Calculated properties

DFT-r2SCAN gives an O atom (bonded to 2 In and 2 Zn; to 1 In and 2 Zn without the defect; 2.77 Å from the defect) at interstitial H (charge -1; as H on metal; nearest metals In at 1.9 Å, In at 2.0 Å, Zn at 2.7 Å, In at 2.9 Å and In at 3.5 Å) in amorphous In-Zn oxide (In:Zn = 5:1) (remark: not checked against measurements; a learned potential made the glass; usually not the lowest form at this charge; includes a lasting rearrangement of the glass; without the cell's charged background, about 0.2 eV higher per unit of positive charge; with the core hole its sign may differ) an initial-state O 1s binding energy relative to the average for oxygen in the defect-free film of -0.35 eV and an initial-state ΔBE(O 1s) vs. the same atom without the defect of 0.15 eV.
BEEF-vdW on rescaled rev-vdW-DF2 geometries predicts that P in-diffusion at Co/Si-terminated CoSi$_2$(110) (phosphorus coverage 1.2 nm⁻², from the most favorable site on the surface to the most favorable one at most 2.15 Å beneath it) (remark: not checked against measurements; the saddle leads to a state with a displaced host atom) has an overall energy barrier without zero-point correction of 3.33 eV.
PBEsol ΔSCF on HSE06 geometries predicts that a Zr atom (bonded to 6 O at 2.02 to 2.52 Å and 1 F at 2.12 Å; bonded to the added F; 1.4 Å into the orthorhombic Hf0.5Zr0.5O2 from the interface) at an O vacancy with added F (charge +1; 0.4 Å into the orthorhombic Hf0.5Zr0.5O2 from the interface) in a stack of orthorhombic Hf0.5Zr0.5O2(100) on amorphous SiO2 (remark: atoms' shifts narrowly missed their lab check; one small model of the interface; the alloy is an ordered stand-in) has a ΔE$_B$(Zr 3d) relative to the same atom in the defect-free system of 0.42 eV, an initial-state component of the Zr 3d CLS vs. the same atom in the defect-free cell of 0.40 eV and a core-hole screening contribution to the Zr 3d shift with respect to the same atom in the absence of the defect of 0.02 eV.
PBEsol on HSE06 geometries predicts that a Li atom occupying an Al lattice site next to a Sc atom occupying an Al lattice site in wurtzite aluminium nitride [P6$_3$mc, hexagonal] (charge +1, spin 3/2, about Cs symmetry, nucleus: Al with 4 N at 1.85 to 1.91 Å, 1.91 Å from the atom with the most spin, mean of 2 alike) has an aluminum-27 nuclear quadrupole coupling eQV_zz/h of 3.82 MHz and a N↑ − N↓ in the atom's Voronoi cell of 0.001 electrons.